Task: estimate the r2SCAN molecular dynamics result for a struck O lattice atom in HfO₂ (monoclinic P2_1/c baddeleyite structure with a < b < c and β = 99°, CN = 4 (Hf), 192-atom cell, 0 K, knock-on about 3° from the direction straight away from one bonded neighbour, 43° off aiming at a bonded neighbour, 129° to [001], line of flight 0.9 Å from the O atom 3.7 Å in front) (remark: this method missed its lab check in oxides; from the kinematics of one head-on collision with a free atom).
Answer: E_min of H ions to transfer Ed (any surviving defect) 153 eV, E_min of He ions to transfer Ed (any surviving defect) 53.4 eV, E_min of B ions to transfer Ed (any surviving defect) 35.5 eV, E_min of F ions to transfer Ed (any surviving defect) 34.5 eV, E_min of Ar ions to transfer Ed (any surviving defect) 41.9 eV and E_min of As ions to transfer Ed (any surviving defect) 59.0 eV

Task: estimate the r2SCAN molecular dynamics result for a recoiling Si atom in SiO2 (α-quartz structure, bonded to 4 O, 180-atom cell at 0 K, kicked about 3° off [11-20], 56° from pointing at a bonded neighbour, on a line that passes 0.3 Å from the Si atom 4.9 Å ahead) (remark: this method missed its lab check in oxides; from the kinematics of one head-on collision with a free atom).
Answer: E_min of H ions to transfer Ed (any surviving defect) 256 eV, E_min of He ions to transfer Ed (any surviving defect) 78.3 eV, E_min of B ions to transfer Ed (any surviving defect) 42.6 eV, E_min of F ions to transfer Ed (any surviving defect) 35.5 eV, E_min of Ar ions to transfer Ed (any surviving defect) 35.3 eV and E_min of As ions to transfer Ed (any surviving defect) 43.1 eV

Task: estimate the r2SCAN molecular dynamics result for a struck P lattice atom in GaP in F4̄3m (4 Ga nearest neighbours, 144-atom supercell at 0 K, initial velocity ~3° from [1̄1̄1̄] and 3° from the vector to one of those neighbours, aimed to miss the Ga atom 2.4 Å ahead by 0.1 Å) (remark: not checked against measurements; the pseudopotentials are a few % off in the closest collision; from the kinematics of one head-on collision with a free atom).
Answer: E_min of H ions to transfer Ed (any surviving defect) 112 eV, E_min of He ions to transfer Ed (any surviving defect) 33.8 eV, E_min of B ions to transfer Ed (any surviving defect) 17.9 eV, E_min of F ions to transfer Ed (any surviving defect) 14.5 eV, E_min of Ar ions to transfer Ed (any surviving defect) 13.9 eV and E_min of As ions to transfer Ed (any surviving defect) 16.6 eV

Task: estimate the r2SCAN molecular dynamics result for a struck Ga lattice atom in GaN in P6₃mc (hexagonal wurtzite lattice, struck atom bound to 4 nitrogen atoms, cell of 192 atoms at 0 K, knocked in the [0.91 -0.22 -0.69 -1] direction, 48° from heading straight for a bonded atom, initial line of flight missing the nitrogen atom 4.5 Å ahead by 0.9 Å) (remark: not checked against measurements; from the kinematics of one head-on collision with a free atom).
Answer: E_min of H ions to transfer Ed (any surviving defect) 505 eV, E_min of He ions to transfer Ed (any surviving defect) 138 eV, E_min of B ions to transfer Ed (any surviving defect) 61.1 eV, E_min of F ions to transfer Ed (any surviving defect) 42.2 eV, E_min of Ar ions to transfer Ed (any surviving defect) 30.7 eV and E_min of As ions to transfer Ed (any surviving defect) 28.4 eV